DFT results

TASK gives Ga replacing Hf near the interface of an amorphous HfO₂ layer on amorphous InGaZn₄O₇ (interface 2, depth 1.2 Å into a-HfO₂, 6 oxygen neighbors) (remark: one site in one model; a metastable level in HSE06; not converged with the cell's size; the same calculation in HSE06 missed its lab check) a (0/-1) charge transition level above the VBM of amorphous InGaZn₄O₇ of 0.26 eV.